With PBEsol, we obtain for the (10-10) surface of CsMgCl3 (space group P63/mmc) (12.5 Å film) an ionization potential of 6.22 eV.
Calculations on the (001) surface of wolframite InTaO4 (space group P2/c) (10.4 Å film) with PBE yield an ionization potential of 6.72 eV.
Calculations on the (100) surface of Sr2ZrTiO6 (space group I4/m) (5.6 Å film) with PBEsol yield an ionization potential of 5.44 eV.
Calculations on a 2D form of SrBiS₂F with optB86b-vdW yield an ionization potential of 5.35 eV.
Calculations on a (100)-oriented BVS₄ surface (space group I4̄) (10.1 Å slab) with PBEsol yield an ionization potential of 5.25 eV.
With r²SCAN+D4, we obtain for the (001) surface of θ-Al2O3 (space group C2/m) (21.9 Å film) an ionization potential of 6.89 eV.
Calculations on a sheet of MoSe2 with PW91 yield an ionization potential of 5.36 eV.
Calculations on a (001)-oriented CsI₃ surface (space group Pnma) (15.7 Å slab) with PBEsol yield an ionization potential of 6.01 eV.
With PBE, we obtain for a (110) thin film of KF (≈11-Å-thick layer) an ionization potential of 5.58 eV.
Calculations on the (010) surface of PbSnS2 (space group Amm2) (8.1 Å film) with PBEsol yield an ionization potential of 5.22 eV.
With PBE0@PBE, we obtain for the (100) surface of Al2SeS (space group Pmn21) (11.2 Å film) an ionization potential of 6.08 eV.
With r2SCAN, we obtain for the (0001) surface of beta-Si3N4 (space group P63/m) (7.3 Å film) an ionization potential of 6.00 eV.
Calculations on a (110)-oriented MgO surface (13.5 Å slab) with HSEsol yield an ionization potential of 5.82 eV. As measured, MgO (Fm-3m) has an ionisation energy of 9.1 eV (UPS).
With r2SCAN, we obtain for a (100)-oriented Y₄SeSTe₄ surface (space group Imm2) (6.7 Å slab) an ionization potential of 3.78 eV.
Calculations on a (112̄0)-oriented wurtzite GaAs surface (6.1 Å slab) with RPBE yield an ionization potential of 5.16 eV. When GaAs (F-43m) is measured, the ionisation energy is 5.4 eV.
With PBE, we obtain for a 2D form of SnPtSe₄ an ionization potential of 5.39 eV.